Computed values

GGA-PBEsol gives η2-CuAl (space group C2/m) a resistivity at 300 K of a square wire 8 nm wide of 17.0 μΩ cm. GGA-PBEsol gives Sc6N5 (space group C2/m, monoclinic) a resistivity at 300 K of a square wire 8 nm wide of 40.0 μΩ cm.